Computed values

According to r2SCAN+U, Cs3NiO2(O2)2 (P-1) (remark: the magnetic order is undecided) has a magnetization M of 0.20 μB/atom.

According to r2SCAN+rVV10, Cs2MgSnPo4 (I-42m) has a magnetization M of 0.00 μB/atom.

At the r²SCAN level, RbLaHf2O6 (P4/nbm) shows a magnetization M of 0.00 μB/atom.

According to PBE, CsLiF2 (Fd-3m) has a magnetization M of 0.00 μB/atom.

At the r²SCAN level, Ac2CrH6 (Fm-3m) shows a magnetization M of 0.00 μB/atom.

According to r²SCAN, LiRuZnSn (F-43m) has a magnetization M of 0.00 μB/atom.

According to r2SCAN+rVV10, CaTl2Pb2 (Cmmm) has a magnetization M of 0.00 μB/atom.

At the HSE06 level, CaBiWO4(AsO4) (I-4) shows a magnetization M of 0.00 μB/atom.

At the r2SCAN+rVV10 level, Tl4SnSe2S2 (Cc) shows a magnetization M of 0.00 μB/atom.

In experiments on Cs2CoMnF6 (12R, R-3m), the saturation moment per atom is 0.199 μB. At the r2SCAN+rVV10 level, Cs2CoMnF6 (I4/mmm) shows a magnetization M of 0.20 μB/atom.

According to r²SCAN, kosmochlor (NaCrSi2O6) has a magnetization M of 0.30 μB/atom.

At the r²SCAN level, Tl3CuBr5 (C2/c) shows a magnetization M of 0.11 μB/atom.